At the DFT-PBEsol level, Fe3MnTe4 (space group P-42m) shows a lowest zone-center optical phonon frequency (negative if imaginary) of -34.04 cm-1.
According to B1WC, C8H12S4 (space group P-1) (at 3 GPa) has a calculated smallest direct gap of 2.615 eV.
According to HSE12, Mn2Se6Ti (space group P-3m1) (at 4 GPa) has a largest single-site spin moment (m_max) of 3.789 μ_B.
At the RPA@r²SCAN level, OSnZn3 (space group Pm-3m) (remark: doubtful: it includes the strain energy of another functional's geometry) shows a ΔH_f of -0.2 eV/atom.
According to DFT-PBEsol, CdO8SnZn5 (space group Immm) has an absorption edge at α = 10 μm⁻¹ of 2.890 eV, a R(589 nm) of 19.21 %, a refractive index at a wavelength of 589 nm of 2.549, a k (589 nm) of 0.156, a refractive index at a wavelength of 193 nm of 2.339 and a k (193 nm) of 0.847.
At the DFT-PBEsol level, Co4Ni3Pd3 (space group P3m1) shows a DOS near E_F (about ±0.2 eV) of 1.147 states/eV per atom, a spin polarization around the Fermi energy of -67.72 % and a largest single-site spin moment (m_max) of 1.883 μ_B.
At the HSE06+D3 level, tetrachlorosilane (space group I-43m) shows a mean atomic volume of 37 Å³ per atom.
According to r²SCAN+D3(BJ), Cu3Mg2S6Zn (space group P2/m) (remark: doubtful: it includes the strain energy of another functional's geometry) has a ΔH_f of -0.8 eV/atom.